We ran PBEsol on cubic Zr<sub>4</sub>Co<sub>5</sub>Ag<sub>3</sub>Sn<sub>4</sub> (P-43m) and found that its elastic constant C44 is 61.21 GPa, its largest spin moment on one atom is 1.279 μB and its Poisson's ratio (Hill average) is 0.397.
We ran PET-OMat-S (machine-learned potential) on hexagonal ZrSe (P6<sub>3</sub>/mmc) and found that its elastic constant C44 is 118.3 GPa, its Poisson's ratio (Hill average) is 0.216, its longitudinal speed of sound in a polycrystal is 5.784 km/s, its transverse speed of sound in a polycrystal is 3.482 km/s and its elastic Debye temperature is 422.5 K.
When tetragonal WFeIr<sub>2</sub> (P4/mmm) (on the lattice of NbFeIr2) is calculated with HSE06 (remark: doubtful), the elastic constant C44 is 159.5 GPa, the Poisson's ratio (Hill average) is 0.270, the longitudinal speed of sound in a polycrystal is 4.984 km/s, the transverse speed of sound in a polycrystal is 2.799 km/s and the elastic Debye temperature is 379.8 K.
We ran PET-OMat-S (machine-learned potential) on ScNbMnFe (P42/mmc) and found that its elastic constant C44 is 46.13 GPa, its Poisson's ratio (Hill average) is 0.326, its longitudinal speed of sound in a polycrystal is 5.798 km/s, its transverse speed of sound in a polycrystal is 2.945 km/s and its elastic Debye temperature is 401.4 K.
When tetragonal Cs<sub>2</sub>AgCuBr<sub>6</sub> (I4/mmm) is calculated with PET-MAD-S 1.6+D3(BJ) (machine-learned potential), the elastic constant C44 is 11.78 GPa, the Poisson's ratio (Hill average) is 0.246, the longitudinal speed of sound in a polycrystal is 2.759 km/s, the transverse speed of sound in a polycrystal is 1.601 km/s and the elastic Debye temperature is 168.8 K.
We ran SevenNet-0 (machine-learned potential) on LuRu2GeSi (I4mm) and found that its elastic constant C44 is 27.43 GPa, its Poisson's ratio (Hill average) is 0.382, its longitudinal speed of sound in a polycrystal is 4.614 km/s, its transverse speed of sound in a polycrystal is 2.017 km/s and its elastic Debye temperature is 263.3 K.
We ran PET-OMAD-S+D3(BJ) (machine-learned potential) on YOBr (R-3m) (on the lattice of YOCl) and found that its elastic constant C44 is 40.95 GPa and its Poisson's ratio (Hill average) is 0.309.
When trigonal thallous telluride (Tl<sub>2</sub>Te) (P-3m1) is calculated with PBEsol, the elastic constant C44 is 21.03 GPa, the Poisson's ratio (Hill average) is 0.283, the longitudinal speed of sound in a polycrystal is 2.077 km/s, the transverse speed of sound in a polycrystal is 1.142 km/s and the elastic Debye temperature is 117.4 K.
We ran MACE-MPA-0 (machine-learned potential) on hexagonal Hf<sub>2</sub>OsAl<sub>3</sub> (P6<sub>3</sub>/mmc) and found that its elastic constant C44 is 97.44 GPa, its Poisson's ratio (Hill average) is 0.312, its longitudinal speed of sound in a polycrystal is 5.067 km/s, its transverse speed of sound in a polycrystal is 2.649 km/s and its elastic Debye temperature is 344.3 K.
When hexagonal TaAg<sub>3</sub>Al<sub>2</sub> (P6<sub>3</sub>/mmc) is calculated with EAM (force field) (remark: doubtful: it relaxed to a cell whose proportions differ from the given one's by over 8%), the elastic constant C44 is 9.45 GPa, the Poisson's ratio (Hill average) is 0.389, the longitudinal speed of sound in a polycrystal is 3.729 km/s, the transverse speed of sound in a polycrystal is 1.592 km/s and the elastic Debye temperature is 204.5 K.
We ran MACE-MPA-0 (machine-learned potential) on V4FeIr5 (P4/mmm) and found that its elastic constant C44 is 119.0 GPa, its Poisson's ratio (Hill average) is 0.301, its longitudinal speed of sound in a polycrystal is 5.291 km/s, its transverse speed of sound in a polycrystal is 2.823 km/s and its elastic Debye temperature is 391.4 K.
When rhombohedral Mg<sub>2</sub>Sc<sub>3</sub>AlO<sub>8</sub> (R-3m) is calculated with rigid-ion Morse (force field), the elastic constant C44 is 69.07 GPa, the Poisson's ratio (Hill average) is 0.312, the longitudinal speed of sound in a polycrystal is 8.696 km/s, the transverse speed of sound in a polycrystal is 4.543 km/s and the elastic Debye temperature is 672.1 K.
When rhombohedral Sc<sub>4</sub>RhCu<sub>2</sub>Al (R-3m) is calculated with PET-OMat-S (machine-learned potential), the elastic constant C44 is 37.57 GPa, the Poisson's ratio (Hill average) is 0.319, the longitudinal speed of sound in a polycrystal is 5.354 km/s, the transverse speed of sound in a polycrystal is 2.763 km/s and the elastic Debye temperature is 352.7 K.
We ran PET-OMat-S (machine-learned potential) on tetragonal TiNbSb (I4mm) and found that its elastic constant C44 is 70.31 GPa, its Poisson's ratio (Hill average) is 0.279, its longitudinal speed of sound in a polycrystal is 5.384 km/s, its transverse speed of sound in a polycrystal is 2.983 km/s and its elastic Debye temperature is 372.2 K.
We ran MACE-MPA-0 (machine-learned potential) on tetragonal Ni<sub>8</sub>Mg (I4/mmm) and found that its elastic constant C44 is 111.4 GPa, its Poisson's ratio (Hill average) is 0.299, its longitudinal speed of sound in a polycrystal is 5.706 km/s, its transverse speed of sound in a polycrystal is 3.055 km/s and its elastic Debye temperature is 451.0 K.
We ran MACE-MPA-0 (machine-learned potential) on tetragonal CdSc<sub>2</sub>Ni (P4/mmm) and found that its elastic constant C44 is 46.30 GPa, its Poisson's ratio (Hill average) is 0.289, its longitudinal speed of sound in a polycrystal is 4.710 km/s, its transverse speed of sound in a polycrystal is 2.567 km/s and its elastic Debye temperature is 319.2 K.
We ran MACE-MPA-0 (machine-learned potential) on tetragonal Au<sub>4</sub>Cu<sub>3</sub>Li (I4/mmm) and found that its elastic constant C44 is 62.72 GPa, its Poisson's ratio (Hill average) is 0.376, its longitudinal speed of sound in a polycrystal is 3.298 km/s, its transverse speed of sound in a polycrystal is 1.471 km/s and its elastic Debye temperature is 199.8 K.
We ran PET-OMat-S (machine-learned potential) on rhombohedral In<sub>2</sub>Ga<sub>5</sub>P<sub>6</sub>Sb (R3m) and found that its elastic constant C44 is 21.88 GPa, its Poisson's ratio (Hill average) is 0.291, its Vickers hardness (empirical estimate) is 4.612 GPa, its longitudinal speed of sound in a polycrystal is 4.829 km/s, its transverse speed of sound in a polycrystal is 2.621 km/s and its elastic Debye temperature is 303.4 K.
When rhombohedral HgCd<sub>3</sub>STe<sub>3</sub> (R3m) is calculated with MACE-MPA-0 (machine-learned potential), the elastic constant C44 is 10.53 GPa, the Poisson's ratio (Hill average) is 0.339, the longitudinal speed of sound in a polycrystal is 3.022 km/s, the transverse speed of sound in a polycrystal is 1.491 km/s and the elastic Debye temperature is 153.6 K.
We ran MACE-MPA-0 (machine-learned potential) on rhombohedral Sc<sub>4</sub>NiPd<sub>2</sub>Zn (R-3m) and found that its elastic constant C44 is 33.19 GPa, its Poisson's ratio (Hill average) is 0.324, its longitudinal speed of sound in a polycrystal is 4.749 km/s, its transverse speed of sound in a polycrystal is 2.421 km/s and its elastic Debye temperature is 309.6 K.
When tetragonal Ta<sub>3</sub>Sb<sub>4</sub> (I4/mmm) is calculated with PET-OMAD-S (machine-learned potential), the elastic constant C44 is 55.96 GPa, the Poisson's ratio (Hill average) is 0.289, the longitudinal speed of sound in a polycrystal is 3.996 km/s, the transverse speed of sound in a polycrystal is 2.177 km/s and the elastic Debye temperature is 264.3 K.
When Pd3Si (Pm-3m) (on the lattice of Ni3Si) is calculated with rev-vdW-DF2, the elastic constant C44 is 295.5 GPa, the Poisson's ratio (Hill average) is 0.365, the longitudinal speed of sound in a polycrystal is 8.577 km/s, the transverse speed of sound in a polycrystal is 3.949 km/s and the elastic Debye temperature is 602.9 K.
We ran PET-MAD-S 1.6+D3(BJ) (machine-learned potential) on tetragonal Na<sub>2</sub>MgSiS<sub>4</sub> (I-42m) (on the lattice of Na2MgGeS4) and found that its elastic constant C44 is 10.65 GPa, its Poisson's ratio (Hill average) is 0.296, its longitudinal speed of sound in a polycrystal is 4.871 km/s, its transverse speed of sound in a polycrystal is 2.621 km/s and its elastic Debye temperature is 321.3 K.
We ran MACE-MPA-0 (machine-learned potential) on FeGa2 (P4/mmm) (remark: not the ground state) and found that its elastic constant C44 is 66.13 GPa, its Poisson's ratio (Hill average) is 0.258, its longitudinal speed of sound in a polycrystal is 5.374 km/s, its transverse speed of sound in a polycrystal is 3.071 km/s and its elastic Debye temperature is 408.8 K.